Simulation summary

Within DFT (r2SCAN), Ga at the (10-11)[1-210] symmetric tilt grain boundary in hcp Ru (substituting for Ru 1.9 Å from the boundary plane, one solute atom per 0.66 nm²) (remark: this method missed its lab check) is found to have an impurity segregation energy with respect to the substitutional position in bulk Ru (negative = attractive) of -0.16 eV.